First-principles data

r2SCAN+rVV10 run on bare Pt(111) facet, reaction BH3 → BH2* + H* (dissociative adsorption), 1.07 nm² slab cell (remark: its electronic state is in doubt) finished: zero-point correction to the adsorption energy before reaction = -0.01 eV
RPBE//r2SCAN+rVV10 run on (101̄4) MgCl₂, reaction Mg* + Cl* + CH3SH(g) → Mg(SCH3)* + HCl(g) at a top Mg atom (originally bonded to 5 Cl), lateral cell area of 1.56 nm² (remark: not checked against measurements) finished: reaction energy of the ligand's uptake = 0.81 eV